DFT results

AcBi2ClO4 (P4/mmm) was studied in hybrid DFT (HSE06), where its calculated direct gap E_g^dir equals 2.61 eV.

Within hybrid DFT (HSE06), CsFe(CO3)2 (R-3) is found to have a calculated direct gap E_g^dir of 3.58 eV and a density of 3.62 g cm⁻³.